Calculated properties

Substitutional chlorine on the sulfur site in Mg3SSe2 [Cc] (1 out of 6) was studied in PBEsol+D3(BJ) (remark: doubtful: it includes the strain energy of another functional's geometry), where its substitution energy equals 1.6 eV.